Calculated properties

According to PET-OMat-S (machine-learned potential), ordered Hf₀.₂₅Zr₀.₇₅Se₂ in #12 (+2.4% uniaxial strain along [100]) has a volume of 26.8 Å³/atom.

According to GFN1-xTB (tight binding), ordered Sn₀.₂₅Si₀.₂₅Ge₀.₅ in #186 (+0.8% biaxial strain in the (0001) plane) has a volume of 26.0 Å³/atom.

According to SCAN, ScLuTa₂O₈ in #3 (remark: doubtful: the cell isn't fully relaxed) has a volume of 12.0 Å³/atom.

At the PBEsol level, ordered TiSi₀.₅Ge₀.₅ in #51 (-1% biaxial strain in the (010) plane) shows a volume of 16.9 Å³/atom.